## gaseous YCl2(OMe), name: dichloro(methoxo)yttrium
ωB97X-D3(BJ) results
zero point energy (ZPE): 1.180 eV
harmonic wavenumber of the lowest-frequency vibration: 10 1/cm
highest harmonic vibrational frequency: 3099 1/cm

## BPSG with an atomic ratio B:P:Si = 3:2:14 (modeled as Si28B6P4O75), reaction P=O + HF → P(F)-OH of one molecule with one P=O bond, at one 1.45 Å bond picked as typical, with the attacked P bonded to O at 1.45, O at 1.57, O at 1.57 and O at 1.58 Å, and the double bond's O to P at 1.45 Å, the 1st of 2 such
PBE0-D3(BJ) on r²SCAN+rVV10 geometries results
remark: barely checked against measurements; the glass is a bond-switching model; probably about 0.2 eV too low, to judge by coupled cluster on molecules
TS energy (relative to the isolated molecule and bare glass): 0.46 eV
E_act with respect to the molecule's most favorable state next to the bond: 1.06 eV

## a free-standing (011) film of 8 cation layers cut from monoclinic (P21/c) ZrO2, with 2 × (O replaced by 2 F) on each face per 38 Å² cell
r²SCAN+rVV10 results
remark: not checked against measurements
mean cation–O bond length for 3-coordinate O at the surface: 2.09 Å
Bader partial charge averaged over surface oxygen atoms bridging 3 cations: -1.31 e

## cubic scandium(III) oxide (space group Ia-3, No. 206), Zr dopant on a Sc site, in its lowest form at each charge
HSE06 results
remark: not checked against measurements
CTL (+1/-1) referenced to the valence band edge, cell volume changed hydrostatically by -1.5%: 5.262 eV
CTL (+1/-1) referenced to the valence band edge, cell volume changed hydrostatically by +1.5%: 5.183 eV
charge transition level ε(+1/-1) relative to the VBM at -2% biaxial strain in the (001) plane, most favorable defect orientation: 5.213 eV
charge transition level ε(+1/-1) relative to the VBM at +2% biaxial strain in the (001) plane, most favorable defect orientation: 5.075 eV
Fermi level above EV at which the stable charge state changes between +1 and -1, for the lowest-energy defect orientation at -1% strain under uniaxial stress along [110]: 5.208 eV
Fermi level above EV at which the stable charge state changes between +1 and -1, for the lowest-energy defect orientation at +1% strain under uniaxial stress along [110]: 5.182 eV

## reaction Ru(Me-amd)2(CO)2(g) + 10 H2O(g) → Ru(s) + 6 CO2(g) + 4 HCN(g) + 17 H2(g), Me-amd: N,N'-dimethylacetamidinate
CCSD(T) with measured sublimation enthalpies results
ΔH_rxn(298 K): 9.12 eV

## tetraboron carbide (space group Cm, No. 8), Ti interstitial
G₀W₀@r²SCAN + r²SCAN relaxation energies results
remark: a lower state may be missing; less sure for a partly filled d or f shell; the host's gap may be too narrow; not converged with the cell's size; not checked against measurements
(2+/+) charge transition level above the VBM: 1.42 eV
(+/0) charge transition level above the VBM: 2.13 eV
(0/-) charge transition level above the VBM: 2.65 eV
(-/2-) charge transition level above the VBM: 3.53 eV

## underdense amorphous InGaZnO4 of density 4.75 g/cm³, O atom (bonded to 2 In and 1 Zn; 3.55 Å from the defect) at an O vacancy holding two H (charge 0; as two H on metals; the missing O was bonded to 2 In and 1 Zn; nearest metals In at 2.1 Å, In at 2.5 Å, Zn at 2.5 Å, Zn at 2.6 Å and Zn at 3.7 Å)
r2SCAN results
remark: not checked against measurements; a learned potential made the glass; with the core hole its sign may differ
initial-state contribution to the O 1s binding energy shift from the average over O atoms in the defect-free film: -0.24 eV
O 1s binding energy shift without final-state effects, relative to the same atom in the absence of the defect: 0.04 eV

## MoOI adsorbed on the Mo(111) surface
detailed balance with unit sticking on RPBE//rev-vdW-DF2 results
remark: the same calculation in rev-vdW-DF2 missed its lab check on binding energies
log10 of the thermal desorption rate constant k_des in s⁻¹ at 200 °C: -43.3
log10 of the thermal desorption rate constant k_des in s⁻¹ at 300 °C: -32.6
log10 of the thermal desorption rate constant k_des in s⁻¹ at 400 °C: -25.0

## amorphous Ga-Zn-O with Ga:Zn = 1:1, Ga atom (bonded to 4 O; 3.89 Å from the defect) at an O vacancy (charge +2; the missing O was bonded to 2 Ga and 1 Zn; nearest metals Ga at 1.9 Å, Ga at 2.0 Å, Zn at 2.2 Å, Zn at 3.1 Å and Ga at 3.2 Å)
r2SCAN results
remark: such values missed their lab check; a learned potential made the glass
⁷¹Ga C_Q: 12.3 MHz
EFG asymmetry parameter η: 0.70

## amorphous InGaZnO_x (In/Ga/Zn molar ratio 1/3/2), Ga atom (bonded to 5 O; 3.95 Å from the defect) at interstitial H (charge -1; as a hydroxyl; nearest metals Zn at 2.6 Å, Ga at 2.6 Å, Ga at 2.7 Å, In at 3.3 Å and In at 3.3 Å)
r2SCAN results
remark: such values missed their lab check; a learned potential made the glass; metals trap two of the electrons, and in HSE06 such forms are almost never as stable as charge +1
⁷¹Ga C_Q: 12.4 MHz
EFG asymmetry parameter η: 0.78

## TiH2F + F⁻ channel of DEA to gaseous TiH2F2
PBE0-D3(BJ)//ωB97X-D3(BJ) results
remark: not checked against measurements
thermodynamic energy threshold E_thr at 0 K: 2.75 eV

## chlorinated α-Al2O3(0001), with 5.1 terminal Cl and 5.1 bridging OH per nm², surface Al atom (bonded to 3 O and Cl; 2.1 Å below the surface's top heavy atom; one of 7 alike)
PBEsol ΔSCF on r²SCAN+rVV10 geometries results
remark: its lab check passed, but had no case like this
Al 2p3/2 chemical shift referenced to the substrate's own Al 2p3/2 line: -0.04 eV

## the gas-phase dissociative electron attachment e⁻ + Ir(O)H → IrH + O⁻
B2GP-PLYP-D3(BJ)//ωB97X-D3(BJ) results
remark: not checked against measurements
thermodynamic energy threshold E_thr at 0 K: 3.47 eV

## amorphous InGaZnO_x (In/Ga/Zn molar ratio 1/1/2), Zn atom (bonded to 4 O; to 5 O without the defect; 2.04 Å from the defect) at an O vacancy (charge +2; the missing O was bonded to 1 In and 3 Zn; nearest metals Zn at 2.0 Å, Zn at 2.0 Å, Zn at 2.3 Å, In at 2.4 Å and In at 3.3 Å)
r2SCAN results
remark: not checked against measurements; a learned potential made the glass; includes a lasting rearrangement of the glass; without the cell's charged background, about 0.2 eV higher per unit of positive charge; with the core hole its sign may differ
initial-state contribution to the Zn 1s binding energy shift from the average over Zn atoms in the defect-free film: 0.27 eV
Zn 1s binding energy shift without final-state effects, relative to the same atom in the absence of the defect: 0.55 eV

## pentaniobium trisilicide (space group I4/mcm, No. 140), r2SCAN structure
r²SCAN with spin–orbit coupling results
ρλ along the a axis at constant λ: 18.6 ×10⁻¹⁶ Ω m²
c-axis ρ₀λ figure of merit in the constant-mean-free-path approximation: 17.2 ×10⁻¹⁶ Ω m²
resistivity times electron mean free path (same λ for all states, from the directional mean of the conductivity): 18.1 ×10⁻¹⁶ Ω m²

## reaction hfac* → CHC(CF3)O* + CF3CO* on Rh(111), hfac: hexafluoroacetylacetonate
harmonic transition-state theory on rev-vdW-DF2 results
remark: this method missed its lab check on barriers
log10 k_fwd (s⁻¹) at 200 °C: 6.4
log10 k_fwd (s⁻¹) at 300 °C: 7.7
log10 k_fwd (s⁻¹) at 400 °C: 8.6
log10 of the reverse rate constant in s⁻¹ at 300 °C, per site at unit coverages: 5.8

## amorphous Si3N4 (NH2: 4.3 nm⁻², NH: 4.3 nm⁻²), surface N atom (bonded to 3 Si, and to C of the adsorbate; 1.4 Å below the adsorbate-free surface's top heavy atom) beside intact adsorbed butanal, coverage 0.86 per nm²
r²SCAN on r²SCAN+rVV10 geometries results
remark: one small patch, and a learned potential made the glass; the surface is metastable, as it has a lower form; at best metastable, as a reacted form is lower
ground-state Bader charge of N: -1.93 e
final-state partial charge on N from Bader analysis, including the charge of the core hole: -1.55 e

## the gas-phase reaction MoCl5 + Si(OCH3)(OSiH3)3 → Mo(CH3O)Cl4 + SiCl(OSiH3)3, second reactant: a molecular model of a methoxy group; surface modeled: silica
PW6B95-D3(BJ)//ωB97X-D3(BJ) results
remark: not checked against measurements
H(products) − H(reactants) at 298 K: -21.1 kJ mol⁻¹

## C-doped InP (F-43m, 6.1×10²⁰ cm⁻³, 3.12% of In sites substituted), periodic array of neutral dopants, at the undoped r2SCAN+rVV10 lattice, site symmetry 3m, no spin-orbit coupling
LAK on r²SCAN geometries results
remark: not checked against measurements; another form is close in energy, and other methods may prefer it; the conduction band edge is ill-defined
ΔE on doping of the lowest split CBM level (minority spin): -0.383 eV
weight of the conduction band minimum (CBM) state in its lowest split level, minority spin: 34 %
doping-induced shift of the second-lowest level of the split conduction band edge (minority spin): -0.194 eV
spectral weight of the next-to-lowest minority-spin level formed by the splitting of the bottom of the conduction band: 28 %
shift on doping of the third-lowest level into which the conduction band edge splits (minority spin): 0.394 eV
spectral weight of the third-lowest level into which the conduction band edge splits (minority spin): 30 %

## (101) surface of α-cristobalite SiO2 with a single-silanol density of 4.9 nm⁻², C atom (in C4H10Ga; bonded to 3 H and C; one of 2 alike) of the adsorbed product of the step O-H* + GaEt3 → O-GaEt2* + C2H6, coverage 0.61 per nm²
HSE06 ΔSCF on r²SCAN+rVV10 geometries results
remark: not checked against measurements; the product may have lower forms
C 1s binding energy shift relative to C bonded to 3 H and C in gas-phase GaEt3: -0.47 eV

## gas-phase dissociative ionization e⁻ + Ru(Me-amd) → Ru⁺ + Me-amd + 2 e⁻, Me-amd: N,N'-dimethylacetamidinato
ωB97M-V//ωB97X-D3(BJ) results
remark: not checked against measurements; a ground state's spin is unsure; an atom's spin-orbit lowering may be too small
thermodynamic energy threshold E_thr at 0 K: 9.85 eV

## polar o-Hf0.5Zr0.5O2 with 6.25% of the cations replaced by La and 1.56% of the O sites left vacant as compensation, clamped to the polar phase's (001) plane at -1% biaxial strain, in its own lowest orientation, one quasi-random Hf15Zr15La2O63 cell
r²SCAN+rVV10 results
O effective coordination number: 3.3
mean bond distance of O to its bonded neighbours: 2.134 Å

## MeC(NMe)2* + H2O* → MeC(NMe)(NHMe)* + OH* on Ir(111), HMe-amd: N,N'-dimethylacetamidine, Me-amd: N,N'-dimethylacetamidinate
rev-vdW-DF2 results
remark: not checked against measurements
reaction energy relative to isolated adsorbed species, without coadsorbate interactions: 0.37 eV

## H-covered InP(001)-2×2, reaction InCl(g) → InCl* (adsorption of a growth species), one H on each dimer, 1.39 nm² cell
r²SCAN+rVV10 results
shortest bond from the adsorbed In to the surface's P: 2.84 Å
Hirshfeld charge of the adsorbed In atom: 0.25 e
Hirshfeld charge of the adsorbed Cl atom: -0.28 e

## 4H-carborundum, Si-on-C antisite, in its lowest form at each charge
HSE06 results
remark: not checked against measurements
CTL (+1/0) referenced to the valence band edge, cell volume changed hydrostatically by -1.5%: 0.403 eV
CTL (+1/0) referenced to the valence band edge, cell volume changed hydrostatically by +1.5%: 0.359 eV
ε(+1/0) − E_VBM at -2% biaxial (001) strain: 0.450 eV
Fermi level above EV at which the stable charge state changes between +1 and 0, for the lowest-energy defect orientation at -1% strain under uniaxial stress along [100]: 0.401 eV
Fermi level above EV at which the stable charge state changes between +1 and 0, for the lowest-energy defect orientation at +1% strain under uniaxial stress along [100]: 0.368 eV

## outward hopping of B atoms at the CoSi(100) surface with Co/Si termination, 1.3 B atoms/nm², from its most stable site up to 2.15 Å deep to that on the surface
BEEF-vdW on rescaled rev-vdW-DF2 geometries results
remark: not checked against measurements; a host atom moved far off its site; metastable, as a structure with a displaced host atom lies lower
overall classical barrier height (ZPE excluded): 0.31 eV

## diamond-cubic germanium, Cu interstitial, at the measured lattice, charge +1, atom: Ge with 4 Ge at 2.45 to 2.49 Å and 1 Cu at 2.53 Å, 2.5 Å from the defect
HSE06 ΔSCF on r²SCAN geometries results
remark: such values missed their lab check; one k-point can split like atoms by about 0.3 eV
ΔEB(Ge 2p) relative to the perfect crystal: 0.32 eV

## the gas-phase dissociation InMe2(OH2)⁻ (in loosely held pieces) → InMe(OH2) + CH3⁻
ωB97M-V//ωB97X-D3(BJ) results
remark: not checked against measurements
0 K dissociation energy: 2.47 eV

## Cu2O(100) with a bridging OH density of 5.6 nm⁻², as a model of the native oxide on Cu, reaction O-H* + Ru(tmm)(CO)3 → O-Ru(CO)3(tmm·H)* (Ru(tmm)(CO)3 = tricarbonyl(trimethylenemethane)ruthenium) at a full inhibitor layer of bis(dimethylamino)dimethylsilane (bound by SiMe2(NMe2)2 + H* → SiC4H12N* + C2H7N; 1.4 per nm²), less one molecule per cell,, 1.43 nm² cell
r²SCAN+rVV10 results
remark: not checked against measurements
transition-state energy relative to the separated reactants: 0.00 eV
activation energy Ea referenced to the adsorbed state: 0.78 eV
change in transition-state energy on inhibition, inhibited minus uninhibited, most favourable site on each surface: -0.19 eV
adsorbed-product state energy with respect to the isolated reactants: -0.52 eV

## diamond cubic elemental silicon, substitutional Re
DD-RSH-CAM results
remark: unreliable, as a larger cell changes the relaxation energy greatly
mean phonon energy ħω for electron capture at q = 0: 40 meV

## a-TiO2 (4.1 OH/nm²), tricarbonyl(cycloheptatriene)molybdenum adsorbed, 1.46 nm² cell
transition-state theory on HSE06-D3(BJ)//r²SCAN+rVV10 results
remark: not checked against measurements; one patch of a glass that a learned potential made
Arrhenius activation energy Ea,des for desorption of the intact molecule, T = 250 °C: 1.14 eV
log10(k_des/s⁻¹) for molecular desorption at 150 °C: 4.8
log10(k_des/s⁻¹) for molecular desorption at 250 °C: 7.4
log10(k_des/s⁻¹) for molecular desorption at 350 °C: 9.2
log10(k_des/s⁻¹) for molecular desorption at 450 °C: 10.4

## Nb substitution at W paired with a neighbouring H adatom, free-standing 2D 2H-WSe2
r²SCAN+rVV10 with spin–orbit coupling results
remark: the same atoms are lower as another defect; such values missed their lab check
(0/-) charge transition level above the VBM: 1.56 eV
(0/-) charge transition level below the CBM: -0.15 eV
position of the 0/-1 defect transition level relative to E_vac: -3.53 eV